Crystal  Space group  Functional  Elastic shear modulus [GPa]  Young's modulus [GPa]  Poisson's ratio  Theoretical density [g/cc]  K [GPa]  Universal elastic anisotropy index  experiment
Pd2RhSc3  #123  r2SCAN  39.6  108  0.36  7.16  130  0.31  -
maricite NaMnPO4  Pnma  r²SCAN+U  43.2  112  0.30  3.59  93.4  0.49  density = 3.41 g/cm³ (natrophilite, olivine type, measured specific gravity, natural mineral)
ScY4Se5  #87  r2SCAN  37.4  97.6  0.31  5.69  84.4  3.6  -
Sm2OSeF2  #176  r2SCAN  51.1  130  0.27  7.04  93.4  0.08  -
La2Pd6B  R-3m  r2SCAN  29.8  82.8  0.39  9.79  124  0.68  -
CoTiY  #129  r2SCAN  18.9  53.1  0.40  5.73  91.2  1.7  -
AuAg2Sr  #63  r2SCAN  21.9  58.8  0.35  9.02  63.5  0.57  -
PdGa3  Cmcm  r2SCAN  31.7  86.0  0.36  7.88  97.7  3.0  -
AgDyGe  #189  r2SCAN  57.3  143  0.24  9.27  92.9  0.09  -
PdLa2Ge2  #12  r2SCAN  34.8  90.5  0.30  7.09  74.2  0.39  -
SnGa6La2  #164  r2SCAN  36.4  92.8  0.27  6.96  68.1  0.45  -
Sc5AsS4  #71  r2SCAN  60.4  151  0.25  3.89  102  1.1  -